Calculated properties

DD-RSH-CAM predicts that W on B's site in cubic BAs in F-43m has a d_NN(W–B) at q = +1 of 2.09 Å, a displacement of W from the lattice site in charge state +1 of 2.05 Å, a d_NN(W–B) at q = 0 of 2.10 Å, a displacement of W from the lattice site in charge state 0 of 2.04 Å, a d_NN(W–B) at q = -1 of 2.10 Å and a displacement of W from the lattice site in charge state -1 of 2.06 Å.